orthorhombic F1 O4 Rb3 W1 [Imma]
functional: r²SCAN
formation enthalpy: -2.45 eV atom⁻¹

trigonal As2 O6 Tl1 [P-31m]
functional: r²SCAN
mean atomic volume: 12.7 Å³ per atom